[PET-OMAD-S (machine-learned potential)] Au5Sr (F-43m): shear modulus (Hill average) = 31.79 GPa, Young's modulus (Hill average) = 87.04 GPa, elastic constant C11 = 141.8 GPa, elastic constant C12 = 95.05 GPa, elastic constant C44 = 39.05 GPa, Poisson's ratio (Hill average) = 0.369
[Hartree-Fock] AlBa2NbO6 (Fm-3m): shear modulus (Hill average) = 96.63 GPa, Young's modulus (Hill average) = 246.8 GPa, Poisson's ratio (Hill average) = 0.277, longitudinal speed of sound in a polycrystal = 7.020 km/s, transverse speed of sound in a polycrystal = 3.899 km/s
[PET-MAD-S 1.6 (machine-learned potential)] InGa4As4Bi (Imm2): shear modulus (Hill average) = 33.17 GPa, Young's modulus (Hill average) = 83.04 GPa, Poisson's ratio (Hill average) = 0.252, longitudinal speed of sound in a polycrystal = 4.136 km/s, transverse speed of sound in a polycrystal = 2.382 km/s, elastic Debye temperature = 267.1 K
[PET-OMat-S (machine-learned potential)] CoIr10Ni (I4/mmm): shear modulus (Hill average) = 186.2 GPa, Young's modulus (Hill average) = 463.3 GPa, highest zone-centre vibration of the computed cell = 242.3 cm⁻¹, energy of mixing from Ir5Ni and Ir5Co in the P4/mmm structure = 2.940 meV/atom, Poisson's ratio (Hill average) = 0.244, longitudinal speed of sound in a polycrystal = 5.213 km/s